We ran r2SCAN ΔSCF on r2SCAN+rVV10 geometries on a surface Zn atom (bonded to 3 O, and to O of the adsorbate; 1.6 Å below the adsorbate-free surface's top heavy atom) beside intact adsorbed iPrOH on bare a-InGaZnO4 (adsorbed at a surface density of 0.86 × 10¹⁴ per cm²) (remark: its lab check passed, but had no case like this; one small patch, and a learned potential made the glass) and found that its Zn 2p3/2 CLS relative to the substrate component is 0.30 eV, its initial-state component of the Zn 2p3/2 binding energy shift with respect to the substrate line is 0.12 eV and its final-state term of ΔEB(Zn 2p3/2) relative to the substrate peak is 0.18 eV.
We ran r2SCAN ΔSCF on r2SCAN+rVV10 geometries on a surface Zn atom (bonded to 3 O, and to O of the adsorbate; 1.4 Å below the adsorbate-free surface's top heavy atom; one of 2 alike) beside reacted acetylacetone (enol) (split into C5H7O2 (on Zn) and H (on O)) on hydroxylated wurtzite ZnO(0001), with 5.6 bridging OH per nm² (coverage 0.92 per nm²) (remark: the slab has an unscreened polarization field; the slab's own field lowers the top's lines by roughly 0.2 eV against the substrate's; other products may be lower) and found that its Zn 2p3/2 CLS relative to the substrate component is 0.16 eV and its initial-state component of the Zn 2p3/2 binding energy shift with respect to the substrate line is 0.07 eV.